Q: What does HSE06 give for Ta2Li2SeTe3 [P3m1]?
A: The computed direct gap E_g,dir is 1.059 eV and the reciprocal of the direction-averaged inverse hole effective mass is 0.668 mₑ.

Q: What does PBEsol give for Al7CoTa2Ti2 [Imm2]?
A: The magnetic moment per atom is 0.04 μB per atom.

Task: estimate the PBEsol result for Hf3TiRh4Si4 [Cc].
Answer: electronic density of states near the Fermi level (within about 0.4 eV) 0.639 states/eV per atom and relative energy E_rel (reference: Pm ordering) 1.416 meV atom⁻¹

Task: estimate the WC result for ZnScInO4 [R3m] ((0001) plane strained biaxially by +2%, remaining dimensions unchanged).
Answer: conduction-band effective mass 0.24 mₑ

Task: estimate the HSE06 result for Co3Pt2Mn [C2/m] (remark: doubtful: it includes the strain energy of another functional's geometry).
Answer: formation energy per atom -0.33 eV per atom

Q: What does PBEsol give for PbZnY [P6_3/mmc]?
A: The electronic density of states near the Fermi level (within about 0.4 eV) is 0.203 states/eV per atom, the G_H is 42.75 GPa, the VRH Young's modulus is 105.4 GPa, the C11 is 130.8 GPa, the C12 is 47.03 GPa and the C13 is 43.62 GPa.

Task: estimate the PBEsol result for TlInB2O6 [R-3] (-2% biaxial strain in the (11-20) plane).
Answer: atomic volume 10.7 Å³ per atom

Q: What does PBEsol give for Mo8Nb [I4/mmm] ((001) plane strained biaxially by +1%, remaining dimensions unchanged)?
A: The electronic density of states near the Fermi level (within about 0.2 eV) is 0.572 states/eV per atom, the E_strained − E_unstrained is 6.095 meV atom⁻¹ and the average in-plane normal stress (+ tensile, − compressive) is 6.097 GPa.

Q: What does GW (G0W0@r²SCAN) give for Al2PAs [R3m] (-2.4% biaxial strain in the (10-10) plane)?
A: The computed band gap E_g is 1.98 eV.

Task: estimate the HSE06 result for AgInTe2 [Amm2].
Answer: electronic density of states near the Fermi level (within about 0.4 eV) 0.096 states/eV per atom

Task: estimate the MGGAC result for UYO4 [P4/mmm] (ε_biax = +1.6% in the (001) plane).
Answer: largest atomic spin magnetic moment 1.155 μ_B

Task: estimate the PBEsol+SOC result for VMn3Ag3Te8 [R-3m].
Answer: electronic density of states near the Fermi level (within about 0.4 eV) 0.552 states/eV per atom, largest atomic spin magnetic moment 3.625 μ_B and largest orbital moment magnitude on any atom 0.066 μ_B

Q: What does r²SCAN give for HfNiGa2 [Cmcm]?
A: The electronic density of states near the Fermi level (within about 0.2 eV) is 0.422 states/eV per atom.

Q: What does r²SCAN give for PtPd2CoTe6 [R-3] (at 0.5 GPa)?
A: The ΔV/V_0 is -0.693 %.

Task: estimate the r²SCAN result for Bi2SnBa2 [Immm].
Answer: electronic density of states near the Fermi level (within about 0.2 eV) 0.436 states/eV per atom

Task: estimate the DD-RSH-CAM result for C2H6Hg [P2_1/c].
Answer: computed direct gap E_g,dir 6.969 eV